monoclinic PdPt5Si3(1 0 0) (C2), 12.3 Å slab by r2SCAN => work function 5.2 eV
CrB-type calcium monosilicide(0 0 1), 9.7 Å slab by PBE+D3(BJ) => work function 3.3 eV
C54-titanium disilicide(0 0 1), 6.4 Å slab by PBEsol => work function 3.9 eV; vs expt.: TiSi2 (Fddd): work function 3.95 eV
orthorhombic InNiPdSb(1 0 0) (Pmn21), 7.3 Å slab by optB88-vdW => work function 4.5 eV
monoclinic ordered Sn0.5Ge0.5Se2 (C2/m), 2D form, 2 ML by LDA => work function 5.9 eV
Cu3Ti-type Cu3Sn(1 0 0), 6.3 Å slab by LDA => work function 4.9 eV
orthorhombic AuGe2Zn(1 0 0) (Pmn21), 6.0 Å slab by PBE => work function 4.4 eV
rhombohedral antimony(11-20) (R-3m), 13.1 Å slab by PBE+D4 => work function 4.4 eV; vs expt.: Sb (R-3m): work function 4.55 eV (polycrystal, preferred literature value)
rhombohedral Al3Cu(0 1 0) (R-3m), 8.4 Å slab by PBEsol => work function 4.0 eV
cubic AlAu2Mn(1 1 0) (Fm-3m), 4.5 Å slab by PW91 => work function 4.3 eV
trigonal platinum diarsenide (PtAs2) (P-3m1), (10-11) surface plane, 13.1 Å slab by PBE => work function 4.8 eV
cubic copper(II) telluride (CuTe) (Fm-3m), (1 1 0) surface plane, 3.8 Å slab by r2SCAN => work function 5.1 eV